{"compound": "CoGe2", "space_group": "Cmce, orthorhombic", "system": "-0.75% biaxial strain parallel to (001)", "method": "GGA-PBEsol", "lowest optical phonon frequency at Γ (imaginary shown as negative) [cm⁻¹]": 115.3}
{"compound": "ZrTi2SnS8", "space_group": "P2/m", "system": "+1.5% biaxial strain in the (001) plane, other dimensions held", "method": "rVV10", "lowest optical phonon frequency at Γ (imaginary shown as negative) [cm⁻¹]": -116.8}
{"compound": "Sc2RuPt", "space_group": "P4/mmm, tetragonal", "system": "+2% biaxial strain parallel to (100)", "method": "SOGGA", "lowest optical phonon frequency at Γ (imaginary shown as negative) [cm⁻¹]": 123.0}
{"compound": "V3Zn6Al2Ga", "space_group": "C2/m, monoclinic", "system": "-1.5% biaxial strain parallel to (001)", "method": "PET-OMat-S (machine-learned potential)", "lowest optical phonon frequency at Γ (imaginary shown as negative) [cm⁻¹]": 114.0}
{"compound": "Au3TaTe4", "space_group": "P-43m, cubic", "method": "PET-OMat-S (machine-learned potential)", "lowest optical phonon frequency at Γ (imaginary shown as negative) [cm⁻¹]": 33.02, "lattice thermal conductivity (κ_xx + κ_yy + κ_zz)/3 at room temperature [W m-1 K-1]": 1.073, "average lattice thermal conductivity of the isotopically pure crystal at room temperature [W m-1 K-1]": 1.074}
{"compound": "ScAgSSe", "space_group": "Cm", "system": "-2% biaxial strain in the (010) plane", "method": "MACE-MPA-0 (machine-learned potential)", "lowest optical phonon frequency at Γ (imaginary shown as negative) [cm⁻¹]": 59.15}
{"compound": "Al5As3Bi2", "space_group": "R3m, rhombohedral", "system": "using the Al5As3Sb2 cell parameters", "method": "MACE-MPA-0 (machine-learned potential)", "lowest optical phonon frequency at Γ (imaginary shown as negative) [cm⁻¹]": 30.12}
{"compound": "Co2PtNi2", "space_group": "C2/m", "method": "GGA-PBEsol", "lowest optical phonon frequency at Γ (imaginary shown as negative) [cm⁻¹]": 158.8}
{"compound": "Ba2MgS2I2", "space_group": "I4/mmm", "method": "r²SCAN", "lowest optical phonon frequency at Γ (imaginary shown as negative) [cm⁻¹]": 54.00, "lattice thermal conductivity (κ_xx + κ_yy + κ_zz)/3 at room temperature [W m-1 K-1]": 1.461, "lattice contribution to the thermal conductivity normal to the c axis at room temperature [W m-1 K-1]": 1.888, "average lattice thermal conductivity of the isotopically pure crystal at room temperature [W m-1 K-1]": 1.475}
{"compound": "La2AsSe", "space_group": "P4/mmm", "method": "DFT-LDA", "lowest optical phonon frequency at Γ (imaginary shown as negative) [cm⁻¹]": 78.07}
{"compound": "BiInSb2S6", "space_group": "Cm", "system": "at 4 GPa", "method": "r2SCAN+D3(BJ)", "lowest optical phonon frequency at Γ (imaginary shown as negative) [cm⁻¹]": 57.98}
{"compound": "Li2TaBiO6", "space_group": "R3, rhombohedral", "system": "(0001) in-plane biaxial strain of +1.5%, no out-of-plane cell relaxation", "method": "GGA-PBEsol", "lowest optical phonon frequency at Γ (imaginary shown as negative) [cm⁻¹]": 142.9, "mean electronic dielectric constant ε_∞": 6.262, "static refractive index n(0) averaged over directions": 2.502, "birefringence (n_e − n_o)": 0.113}